Calculated properties

[r²SCAN] intermetallic Pd₂AuAl₂ (P4/mbm): ρλ along the worst axis = 16.5 ×10⁻¹⁶ Ω m²
[r2SCAN+rVV10] Na₂TlSbS₄ (P-42₁c): antimony electric field gradient (V_zz) = 1.10 ×10²¹ V/m², (V_xx − V_yy)/V_zz at the Sb site = 0.00, magnitude of C_Q(Sb) = 14.4 MHz, highest pure quadrupole resonance frequency of antimony = 4.31 MHz, sulfur electric field gradient (V_zz) = 18.9 ×10²¹ V/m², (V_xx − V_yy)/V_zz at the S site = 0.17
[r²SCAN] intermetallic SrRhZn₂Ga (P4/mmm): highest pure quadrupole resonance frequency of zinc = 12.1 MHz, gallium electric field gradient (V_zz) = -19.7 ×10²¹ V/m², (V_xx − V_yy)/V_zz at the Ga site = 0.00, magnitude of C_Q(Ga) = 81.3 MHz, highest pure quadrupole resonance frequency of gallium = 40.6 MHz
[r2SCAN+rVV10] intermetallic SrLaCu₂ (R3m) (remark: metallic, and in good metals electrons carry most of the heat): bulk modulus divided by modulus of rigidity = 3.10, longitudinal wave speed c_L = 2.94 km s⁻¹, v_t = 1.40 km s⁻¹, Debye sound velocity v_D = 1.57 km s⁻¹, T_Debye = 152 K, κ_L,min = 0.34 W/mK